DFT results

With PBEsol, we obtain for Fe3Co2Pt4Ni (Pmm2) a lattice parameter a of 2.650 Å, a lattice constant b of 3.659 Å, a c-axis length of 13.17 Å, a density ρ of 14.62 g/cm³, an average nearest-neighbor distance of 2.557 Å and a minimum distance between any two atoms of 2.420 Å. Calculations on Cd substituting for Al in fluorite-type PtAl2 (Fm-3m) (1 in 16) with BEEF-vdW yield a N(E) within ~0.4 eV of EF of 0.394 states/eV per atom. With revTPSS, we obtain for Ga incorporated on the Al sublattice (site 2 of 5) in CoAl7 (P2/m) (1-in-28 replacement) a N(E) within ~0.4 eV of EF of 0.454 states/eV per atom. Calculations on As incorporated on the N sublattice (6-fold site) in SrHf3N4 (P63/mmc) (1-in-24 replacement) with MACE-MPA-0 (machine-learned potential) yield a substitution energy E_sub of 3.81 eV. With r2SCAN, we obtain for La4Te2SeS (P2/m) a lattice parameter a of 7.611 Å, a lattice constant b of 4.380 Å, a c-axis length of 7.750 Å, a density ρ of 6.265 g/cm³, an average nearest-neighbor distance of 3.036 Å and a conventional unit cell angle β of 109.0 deg. Calculations on a neutral Se vacancy (site 3 of 4) in Cd3HgSe4 (Pm) (32-atom cell) with HSE06 yield a calculated largest gap near EF of 1.787 eV and a calculated ε(lowest unoccupied) − ε(highest occupied) of 1.787 eV. Calculations on the (100) surface of Ti6IrCo (I4/mmm) (4.3 Å film) with PBEsol yield a N(E) within ~0.2 eV of EF of 1.269 states/eV per atom and a maximum local spin moment of 0.000 μB. With PBEsol, we obtain for a neutral Sc vacancy (site 4 of 4) in Sc9HfAl2 (P4/mmm) (simulation box of 24 atoms) a N(E) within ~0.4 eV of EF of 1.270 states/eV per atom. With PBEsol, we obtain for Si incorporated on the C sublattice (site 3 of 3) in Y4C5 (Pbam) (1-in-20 replacement) a N(E) within ~0.4 eV of EF of 0.325 states/eV per atom. Calculations on AgAuAsPO4 (Pm) with rev-vdW-DF2 yield a calculated band gap Eg of 0.00 eV. Calculations on a neutral O vacancy (site 2 of 2) in BaMoO3 (R-3m) (simulation box of 30 atoms) with PBEsol yield a N(E) within ~0.4 eV of EF of 0.352 states/eV per atom and a maximum local spin moment of 0.000 μB. Calculations on a sheet of Hf4Se5Te3 (Pm) (2 layers) with LDA yield a N(E) within ~0.2 eV of EF of 0.138 states/eV per atom. Calculations on a (010)-oriented YTaN2O surface (Pmc21) (10.9 Å slab) with HSE06 yield an average nearest-neighbor distance of 2.029 Å, a separation of the film's two opposite outermost atomic planes of 9.938 Å and a minimum distance between any two atoms of 1.886 Å. With HSE06, we obtain for a neutral Si vacancy (site 2 of 4) in Si7C3 (I-4m2) (simulation box of 50 atoms) a N(E) within ~0.4 eV of EF of 0.029 states/eV per atom. With HSE12s, we obtain for Ga incorporated on the Zn sublattice in Ba4Au3Zn (Pmm2) (1-in-4 replacement) a N(E) within ~0.4 eV of EF of 0.658 states/eV per atom. With r²SCAN+rVV10, we obtain for a (001)-oriented ScSe2 surface (C2/m) (15.7 Å slab) an EA of 4.37 eV.